Calculated properties

CCSD(T)//ωB97X-D3(BJ) run on gas-phase oxidative addition RhCp + PH3 → RhH(PH2)Cp (remark: the same calculation in ωB97M-V missed its lab check on transition metals' reaction enthalpies) finished: enthalpy change of the reaction at 298 K = -214.4 kJ/mol
r2SCAN-D4//ωB97X-D3(BJ) run on ligand-exchange pathway from SnHCl + BH3 to SnH2 + BH2Cl in the gas phase (remark: not checked against measurements) finished: enthalpy change of the reaction at 298 K = 37.1 kJ/mol
PBE0-D3(BJ)//ωB97X-D3(BJ) run on gas-phase conversion of MoF5 to Mo(OOH)F4 via protonolysis by H2O2 with release of HF (remark: the same calculation in ωB97M-V missed its lab check on transition metals' reaction enthalpies) finished: enthalpy change of the reaction at 298 K = -13.8 kJ/mol
PBE0-D3(BJ)//ωB97X-D3(BJ) run on ligand-exchange pathway from BBr3 + GeH4 to BHBr2 + GeH3Br in the gas phase (remark: not checked against measurements) finished: enthalpy change of the reaction at 298 K = -9.9 kJ/mol
r2SCAN-D4//ωB97X-D3(BJ) run on the gas-phase ligand exchange MoOCl3 + Zn(C2H5)2 → MoO(C2H5)Cl2 + Zn(C2H5)Cl (remark: not checked against measurements) finished: enthalpy change of the reaction at 298 K = -79.7 kJ/mol
ωB97M-V//ωB97X-D3(BJ) run on gas-phase conversion of Ti(NH2)2I2 to Ti(NH2)3I via protonolysis by NH3 with release of HI (remark: this method missed its lab check on transition metals' reaction enthalpies) finished: enthalpy change of the reaction at 298 K = 58.4 kJ/mol, free enthalpy of reaction Δ_rG at 100 °C and 1 bar = 60.8 kJ/mol, free enthalpy of reaction Δ_rG at 200 °C and 1 bar = 60.7 kJ/mol, free enthalpy of reaction Δ_rG at 300 °C and 1 bar = 60.2 kJ/mol, free enthalpy of reaction Δ_rG at 400 °C and 1 bar = 59.5 kJ/mol
r2SCAN-D4//ωB97X-D3(BJ) run on Ir(Me-amd)(CO)2 + CH4 → IrH(Me-amd)(CH3)(CO)2 (oxidative addition, gas phase), Me-amd: N,N'-dimethylacetamidinate (remark: the same calculation in ωB97M-V missed its lab check on transition metals' reaction enthalpies) finished: enthalpy change of the reaction at 298 K = 40.3 kJ/mol
PBE0-D3(BJ)//ωB97X-D3(BJ) run on the gas-phase ligand exchange IrCl(CO)3 + SiH(CH3)3 → IrH(CO)3 + SiCl(CH3)3 (remark: not checked against measurements) finished: enthalpy change of the reaction at 298 K = -47.6 kJ/mol